{"formula": "InGaZnO4 glass", "case": "reaction Zn-O + H2 → Zn-H + H-O of one molecule with one Zn-O bond, at one 2.05 Å bond picked for a low transition state, with the attacked Zn bonded to 4 O, and the leaving O to 2 Ga and 2 Zn at angles of 99°, 113° and 126° to the bond, in the product", "xc": "r2SCAN+rVV10", "remark": "a learned potential made the glass; other bonds change too; reducing the cations instead may be far more favourable", "distance between the attacked Zn and the leaving O [Å]": 2.94, "d(Zn–H) between the attacked atom and the attacking atom from the molecule [Å]": 1.59, "internuclear distance r between the attacking and transferred H atoms of the molecule [Å]": 1.62, "separation between the departing oxygen and the hydrogen being transferred [Å]": 1.00}
{"formula": "Zn2SiO4 glass", "case": "reaction Zn-O + CH3OH → Zn-OCH3 + H-O of one molecule with one Zn-O bond, at one 3.34 Å bond picked for a low transition state, with the attacked Zn bonded to 3 O, and the leaving O to 1 Si and 2 Zn at angles of 65°, 113° and 139° to the bond, in the product", "xc": "r2SCAN+rVV10", "remark": "a learned potential made the glass; other bonds change too; the molecule splits at another bond first; the attacked bond doesn't fully break", "distance between the attacked Zn and the leaving O [Å]": 3.20, "distance between the attacked Zn and the O of the molecule [Å]": 1.96, "O–H distance (O from the molecule, H the transferred atom) [Å]": 2.54, "separation between the departing oxygen and the hydrogen being transferred [Å]": 1.02}